Computed values

TlGeP in P3m1, No. 156 / PET-OMat-S (machine-learned potential) / bulk modulus 46 GPa
Si6H22N2O6P2 in P21/c, No. 14 / MACE-MPA-0+D3(BJ) (machine-learned potential) (remark: doubtful: it relaxed to a cell whose proportions differ from the given one's by over 8%) / bulk modulus 13 GPa
ScPtPd2 in P4/mmm, No. 123 / HSE06 / bulk modulus 172 GPa
CaTiN2 in Pmmn, No. 59 / r2SCAN / bulk modulus 130 GPa
Li2Al2SiS6 in Cc, No. 9 / SevenNet-0 (machine-learned potential) / bulk modulus 27 GPa
CdNbF6 in Fm-3m, No. 225 / PBEsol / bulk modulus 74 GPa
Sr2CdSeO6 in Fm-3m / BEEF-vdW / bulk modulus 112 GPa
TaPt2Ni in Pmmn, No. 59 / HSE06 / bulk modulus 274 GPa